DFT results

We ran r2SCAN + Kubo-Greenwood on PBEsol geometries on titanium atoms randomly occupying silicon lattice sites in TiSi (Pnma, no. 62) (12.0 defects per 100 lattice sites, i.e. 24% of the Si sublattice, static lattice, directionally averaged) (remark: not checked against measurements; may be somewhat high, as the method gives the perfect crystal a resistivity too; the host has few or slow carriers, so it may be off severalfold; run without spin, though such a defect may be magnetic; the lattice partly rebuilt itself on relaxing; a cell changed shape, which a film might not allow) and found that its residual electrical resistivity is 186 μΩ cm and its concentration-normalised residual resistivity of the defects is 16 μΩ cm per % of sites.
When an antipolar Pbca Hf0.5Zr0.5O2 (211) slab in vacuum (4 cation layers) (Miller indices referred to a 10.0 × 5.2 × 5.1 Å cell, alternating Hf and Zr planes, clean surface) is calculated with r2SCAN+rVV10 (remark: this method missed its lab check), the percent change in the distance between cation planes 1 and 2 with respect to the bulk (counting from the side with the higher vacuum level) is 0.3 %, the percent change in the distance between cation planes 2 and 3 with respect to the bulk (counting from the side with the higher vacuum level) is 0.3 % and the percent change in the distance between cation planes 3 and 4 with respect to the bulk (counting from the side with the higher vacuum level) is 0.4 %.
We ran HSE06 on Al_Zn in GaInZnO4 (R3m, no. 160) (modeled as ordered, charge state q = +1) (remark: its small supercell probably lowers the symmetry) and found that its on-site IFC of Al (softest axis) is 18.8 eV/Å², its Al self-force constant in the principal direction of intermediate stiffness is 24.3 eV/Å² and its on-site force constant of Al along the stiffest direction is 24.3 eV/Å².
We ran rev-vdW-DF2 on Ni(CO)4 adsorbed on Al/Ni-terminated NiAl(110) precovered with 2.1 C2H5 per nm² (0.94 nm² cell) (remark: this method missed its lab check on clean surfaces; an adsorbed state may be short-lived) and found that its adsorption energy ΔE_ads (exothermic negative) is -1.69 eV.
We ran ωB97M-V//PBE0-D3(BJ) on the gas-phase reaction PdF2 → PdF + F (remark: not checked against measurements; spin-orbit coupling is treated only roughly; a ground state's spin is unsure) and found that its bond dissociation enthalpy, ΔH_298 is 281.6 kJ mol⁻¹, its Gibbs free energy of reaction at 298 K and 1 bar is 242 kJ mol⁻¹, its Gibbs free energy of reaction at 500 K and 1 bar is 215 kJ mol⁻¹ and its Gibbs free energy of reaction at 700 K and 1 bar is 189 kJ mol⁻¹.
We ran HSE06 ΔSCF on r2SCAN+rVV10 geometries on an O atom (in a molecule with no bond to the surface; bonded to C; accepting an H bond from O) of intact adsorbed HCOOH on α-cristobalite SiO2 (101) with a trimethylsiloxy grafting density of 2.4 nm⁻² and a surface OH density of 2.4 nm⁻² (at a coverage of 0.61/nm²) (remark: not checked against measurements; one of several forms of this termination; at best metastable, as a reacted form is lower) and found that its O 1s core-level shift with respect to C-bound O in gaseous HCOOH is -1.40 eV.
When a W atom (in F4W; bonded to 4 F, and to 2 N of the surface) of reacted WF6 (split into F4W (on Al and N) and 2 × F (on Al)) on pristine AlN(10-10) (at a coverage of 1.08/nm²) is calculated with r2SCAN ΔSCF on r2SCAN+rVV10 geometries (remark: not checked against measurements; other products may be lower; less sure for a transition metal in a compound), the W 4f7/2 XPS shift due to initial-state effects, relative to W with 6 bonded F neighbors in WF6 vapor is -3.45 eV.
When the reaction CH3(g) + H* → CH4(g) (abstraction by a radical) at a surface C atom on H-covered diamond(001)-2×1 (1.01 nm² surface cell) is calculated with r2SCAN+rVV10, the d(C–H) at the TS (bond formed) is 1.39 Å, the TS bond length of the C–H bond that is cleaved is 1.32 Å and the lower-bound estimate of the transition structure's imaginary frequency is 1498 1/cm.
When a Zn atom (bonded to 4 O at 1.92 to 2.02 Å) in amorphous multicomponent oxide with In, Ga and Zn cations in a mole ratio of 2:1:1 (defect-free quenched configuration #1) is calculated with r2SCAN (remark: such values missed their lab check; a learned potential made the glass), the C_Q (e²qQ/h) of ⁶⁷Zn is -12.9 MHz and the ηQ is 0.80.
When Cu_i in zinc-blende CdS (F-43m, no. 216) is calculated with DD-RSH-CAM, the nearest-neighbour Cu–S distance, charge state +2 is 2.32 Å and the nearest-neighbour Cu–S distance, charge state +1 is 2.48 Å.
When the HF/H3O⁺ pathway for Si–N cleavage of the SiO_xN_y model cluster Si(NHSiH3)(OSiH3)(OH)-NHSiH3 in water (extra explicit H2O: 3, etchant: 1 mol/L, preassociated, mechanism: associative, path: alternative to lowest found) is calculated with LC-ωPBE-D3(BJ)/SMD//B3LYP-D4 (remark: this method missed its lab check; rough, as a constrained structure stands in for a saddle; ωB97M-V's Si-N barriers are far below those from measured etch rates), the ΔG‡ at 25 °C (maximum rise in G from the reactants or any prior minimum) is 34.7 kJ mol⁻¹.
We ran transition-state theory on rev-vdW-DF2//r2SCAN+rVV10 on the reaction HfCp(NMe2)3 → Hf(C5H5)(NMe2)2* + NMe2* (HfCp(NMe2)3 = (cyclopentadienyl)tris(dimethylamido)hafnium) at a full inhibitor layer of iodoethane (bound by EtI → C2H5* + I*; 2.7 per nm²) on bare Cu(111) (1.48 nm² cell, gas at 10 Pa) (remark: not checked against measurements; a structure isn't fully relaxed; from a constrained structure, not a true saddle; the inhibitors move aside, over an unknown barrier; with estimated vibrations) and found that its log10 of the rate constant from the adsorbed state in s⁻¹ at 250 °C is -9.4.
When O interstitial in amorphous In-Ga-O (In:Ga = 1:1) (at a site where it rests at charge 0 as a peroxide ion, with O bonded to In at 2.17 Å, In at 2.19 Å, and O bonded to Ga at 1.96 Å, Ga at 2.20 Å, In at 2.29 Å) is calculated with HISS (remark: a learned potential made the glass; not checked against measurements, and a related check on crystals missed; a single hole may be bound too weakly; one site in one model), the Ec − ε(0/−) is 0.74 eV, the Ec − ε(−/2−) is 1.95 eV, the acceptor ionization energy (0/−) is 3.05 eV and the ε(−/2−) − Ev is 1.83 eV.
When Ta(NtBu)(NEt2)3 adsorbed on Ru(0001), with a quarter layer of O in hcp hollows (2×2) (coverage 0.57 per nm², intact) is calculated with r2SCAN+rVV10 (remark: not checked against measurements), the adsorbate binding energy Eb (more negative = stronger binding) is -2.50 eV.
We ran r2SCAN+rVV10 on the reaction SiH2Cl* + H* → SiH2* + HCl(g) (elimination from an adsorbed fragment; the group's Cl leaves with the other site's H) at two bonded surface atoms (Ge-SiH2Cl and Ge-H) on otherwise H-terminated Si(110) (1.25 nm² surface cell) (remark: not checked against measurements; the path's product lies well above the lowest) and found that its reaction energy including product desorption is 2.86 eV.
We ran scalar-relativistic ωB97M-V on an isolated Rb⁰–Tc⁰ atom pair (pair energy minus the sum of the isolated-atom energies, lowest state found) (remark: not checked against measurements) and found that its V(r = 2.4 Å) is 0.324 eV, its V(r = 2.6 Å) is -0.241 eV and its V(r = 2.8 Å) is -0.593 eV.
We ran r2SCAN on an In atom (bonded to 5 O; 3.43 Å from the defect) at an O vacancy holding one H (charge -1; as H on metal; the missing O was bonded to 4 Zn; nearest metals Zn at 1.8 Å, Zn at 1.9 Å, Zn at 2.4 Å, Zn at 2.6 Å and Zn at 3.2 Å) in amorphous In-Zn-O with In:Zn = 1:5 (remark: not checked against measurements; a learned potential made the glass; it may ionize in a larger cell; metals trap two of the electrons, and in HSE06 such forms are almost never as stable as charge +1; without the cell's charged background, about 0.2 eV higher per unit of positive charge; with the core hole its sign may differ) and found that its In 1s XPS binding energy shift (initial-state approximation) referenced to the mean of all In sites in the defect-free film is 0.49 eV and its In 1s binding energy shift in the initial-state approximation, relative to the same atom without the defect is 0.04 eV.
When the gas-phase ligand exchange Rh(CH2CHCHCH2)Cp + AlCl3 → Rh(CH2CHCHCH2)Cl + AlCpCl2 is calculated with ωB97X-D3(BJ), the ΔS of reaction at 1 bar and 298 K is 34.1 J/(mol K) and the ZPE contribution to the enthalpy of reaction is -1.1 kJ mol⁻¹.
We ran r2SCAN on a Ga atom (bonded to 4 O; 2.82 Å from the defect) at interstitial H (charge -1; as a hydroxyl; nearest metals Zn at 2.5 Å, Ga at 2.5 Å, In at 2.7 Å, Ga at 2.8 Å and Ga at 2.8 Å) in amorphous In-Ga-Zn oxide (In:Ga:Zn = 2:2:1) (remark: such values missed their lab check; a learned potential made the glass; metals trap two of the electrons, and in HSE06 such forms are almost never as stable as charge +1) and found that its ⁷¹Ga QCC (C_Q) is 20.6 MHz and its ηQ is 0.35.
When SiH2OC(CH3)(CHC(CH3)(O))_ad → acac_ad + SiH2_ad on NiSi2(111) (Si termination) (acac: acetylacetonate) is calculated with optB88-vdW//rev-vdW-DF2 (remark: the same calculation in rev-vdW-DF2 missed its lab check), the Ea from the adsorbed reactant is 1.16 eV.
When rutile TiO2 with 1 Al for Ti and 1 F for O in 8 formula units (lowest arrangement found, stress-free, space group Cm, the ideal rutile cell's axes a ≤ b) is calculated with PBEsol on r2SCAN+rVV10 geometries (remark: not checked against measurements), the average Born effective charge of O along the a axis is -2.83 e, the mean Born effective charge Z*bb of O is -2.83 e, the mean O Born charge Z* parallel to the c axis is -3.37 e, the average Born effective charge of F along the a axis is -1.57 e, the mean Born effective charge Z*bb of F is -1.57 e and the mean F Born charge Z* parallel to the c axis is -1.69 e.
When the fcc Al(111) / about 10 Å of melt-quenched TiN / fcc Al(111) junction (the lowest in energy of 3 small samples, listed from the bottom up, close-packed rows parallel, the two leads aligned) is calculated with PBEsol (remark: the same calculation in r2SCAN missed its lab check; a learned potential made the glass; the film has reacted with the leads), the minimum rigid work of separation over all cuts is 1.78 J/m^2, the relaxed work of separation at the weakest rigid cut is 1.76 J/m^2, the rigid work of adhesion of the bottom Al/TiN interface is 7.34 J/m^2 and the rigid W_sep between the TiN and the upper Al is 4.87 J/m^2.
We ran r2SCAN-D4/SMD//B3LYP-D4 on the H2O2 + Si(OH)(SiH3)3 reaction yielding Si(OH)(OOH)(SiH3)2 + SiH4 in water (solutes in molecular (undissociated) form, 1 M in pure water, implicit solvation only) (remark: checked against only a few measurements) and found that its free energy of reaction ΔGr (T = 25 °C) is -78.1 kJ mol⁻¹.
When the second transition state in the aqueous cleavage of the Si-N bond of Si(NH2)3-N(SiH3)2 (a cluster model of silicon nitride) by water (3 further explicit waters, in pure water, associative path; at this point: H transfer) is calculated with B3LYP-D4/C-PCM, the Si–N distance to the leaving group is 1.990 Å and the magnitude of the unstable-mode frequency is 278 1/cm.
When an isolated Li⁰–Fe⁰ atom pair (most stable electronic state found within the spin-unrestricted approach) is calculated with scalar-relativistic Hartree-Fock (remark: unlike r2SCAN's), the excess of α over β electrons at an interatomic distance of 0.8 Å is 3, the excess of α over β electrons at an interatomic distance of 0.9 Å is 3 and the excess of α over β electrons at an interatomic distance of 1 Å is 3.
We ran B2GP-PLYP-D3(BJ)//ωB97X-D3(BJ) on the CF3CH2⁻ + F dissociation channel of electron attachment to an isolated CH2FCF3 molecule (parent molecule: 1,1,1,2-tetrafluoroethane) (remark: not checked against measurements) and found that its thermodynamic threshold (T = 0 K) is 3.23 eV.
We ran harmonic transition-state theory on optB88-vdW//rev-vdW-DF2 on the dissociation of adsorbed Ta(CH3OH)(CH3O)(NH) to adsorbed Ta(CH3O)(NH) and CH3OH on N-terminated ε-TaN(10-11) (remark: the same calculation in rev-vdW-DF2 missed its lab check on barriers) and found that its log10 of the rate constant of the forward reaction in s⁻¹ at 200 °C is 7.2, its log10 of the rate constant of the forward reaction in s⁻¹ at 300 °C is 8.4, its log10 of the rate constant of the forward reaction in s⁻¹ at 400 °C is 9.3 and its log10 of the site-normalized backward rate constant in s⁻¹ at unit coverages, 300 °C is 4.0.
We ran r2SCAN on Ca/Si co-substituted wurtzite GaN with cation-site fractions of 8.33% Ca and 8.33% Si ((0001) film, in-plane biaxial strain -2%, a single quasi-random Ga40Ca4Si4N48 configuration) (remark: not checked against measurements) and found that its clamped static relative permittivity perpendicular to the c axis is 9.60 and its static dielectric constant along c at fixed strain is 10.98.
When interfacial S in the Ir(111)/Ti-TiN(111) coincidence interface (Ti-terminated TiN) (solute coverage 1 atom per 1.02 nm², 16:13 coincidence cell, 13.9° rotation, TiN strained 0.8% and 0.8%) is calculated with RPBE (remark: the same calculation in r2SCAN missed its lab check; an idealized interface, with no sites tried inside the TiN; the conductor would break within itself first), the solute-induced change in the work of separation per solute atom in the Rice-Wang model, solute on the Ir side after fracture (negative = embrittling) is -3.75 eV.
When an In atom (neighbours O at 2.12, 2.14, 2.15 and 2.23 Å; nearest metal Zn at 3.12 Å; 2.04 Å from the defect) with the most spin in its sphere at an O vacancy (charge +1; the missing O was bonded to 2 In and 1 Zn; nearest metals Zn at 2.0 Å, In at 2.0 Å, In at 2.0 Å, In at 3.6 Å and Zn at 3.6 Å) in amorphous In-Zn-O with In:Zn = 2:1 is calculated with r2SCAN (remark: a learned potential made the glass; the structure isn't a minimum in HSE06; it may ionize in a larger cell; this form is never the stable one in HSE06), the s-channel spin population in the atom's projector augmented-wave sphere is 0.130 electrons, the p-projected spin density integrated over the atomic PAW sphere is 0.088 electrons and the d contribution to the atomic spin moment inside the PAW sphere is 0.001 electrons.
We ran vdW-DF2 on BuNH2 adsorbed on W(110), with half a layer of O in threefold hollows (2×1) (undissociated, 0.88 molecules/nm²) (remark: not checked against measurements) and found that its adsorbate binding energy Eb (more negative = stronger binding) is -1.16 eV.
When a 5-layer stack of BN in Ab Bc Ca Ab Ca stacking (atomic planes listed from the bottom, A/B/C for anions and a/b/c for cations) is calculated with LDA (remark: not checked against measurements), the VBM energy with the top-side vacuum level set to zero is -5.841 eV and the conduction band minimum relative to the top vacuum level is -1.985 eV.